DFT results

When one F atom on a free-standing trigonal-prismatic (1H) MoS$_2$ monolayer with one missing S in each face at the closest possible spacing is calculated with r2SCAN+rVV10 (remark: bonds of the sheet break open; only between two bound sites, not for getting free; leaving the opening costs more), the zero-point correction to the barrier to pass through the sheet from where it lands is -0.01 eV.